Calculated properties

Compound	Space group	System	Functional	Remark	Result
ScAgCuCd	F-43m	on the lattice of ScAgCuIn	r2SCAN	-	wavenumber of the lowest-lying optical phonon at the Brillouin zone centre (negative if imaginary) 94.28 cm^-1
wurtzite ZnO	P6$_3$mc	shear strain of +1.5% between the [1$\bar{1}$00] and [11$\bar{2}$0] directions	PET-OMat-S (machine-learned potential)	-	wavenumber of the lowest-lying optical phonon at the Brillouin zone centre (negative if imaginary) 95.97 cm^-1
2H-WS$_2$	P6$_3$/mmc	shear strain of +2.25% between the [11$\bar{2}$0] and [0001] directions	HSE06+D3	-	wavenumber of the lowest-lying optical phonon at the Brillouin zone centre (negative if imaginary) 19.95 cm^-1
ordered BaSe$_{0.25}$Te$_{0.75}$	Pmmm	-	r2SCAN+D4	-	wavenumber of the lowest-lying optical phonon at the Brillouin zone centre (negative if imaginary) 44.00 cm^-1; average ε$_∞$ 5.225; orientationally averaged refractive index in the long-wavelength limit 2.286
MgP$_4$O$_8$	P$\bar{1}$	-	r2SCAN	-	wavenumber of the lowest-lying optical phonon at the Brillouin zone centre (negative if imaginary) -486.1 cm^-1
ordered BBr$_{0.5}$I$_{2.5}$	Pm	P = 8 GPa	rVV10	-	wavenumber of the lowest-lying optical phonon at the Brillouin zone centre (negative if imaginary) 54.44 cm^-1
Ru$_3$Al$_2$Sn	P$\bar{3}$m1	-	MACE-MPA-0 (machine-learned potential)	-	wavenumber of the lowest-lying optical phonon at the Brillouin zone centre (negative if imaginary) 128.3 cm^-1
Ba2RuZnO6	Fm-3m	+2% uniaxial strain along [111]	PBEsol	not the ground state	wavenumber of the lowest-lying optical phonon at the Brillouin zone centre (negative if imaginary) 105.4 cm^-1
MgNbIrNi	F$\bar{4}$3m	-	LDA	-	wavenumber of the lowest-lying optical phonon at the Brillouin zone centre (negative if imaginary) 116.9 cm^-1
KSbS	P2$_1$/m	-	r2SCAN	-	wavenumber of the lowest-lying optical phonon at the Brillouin zone centre (negative if imaginary) 25.44 cm^-1
Ti$_4$Mg$_3$	P6/mmm	lattice fixed to that of Ti$_4$Al$_3$	PET-MAD-S 1.6 (machine-learned potential)	-	wavenumber of the lowest-lying optical phonon at the Brillouin zone centre (negative if imaginary) 122.8 cm^-1
YNbO$_4$	P2/c	-	r2SCAN+D3(BJ)	-	wavenumber of the lowest-lying optical phonon at the Brillouin zone centre (negative if imaginary) 141.8 cm^-1; average ε$_∞$ 4.562; orientationally averaged refractive index in the long-wavelength limit 2.136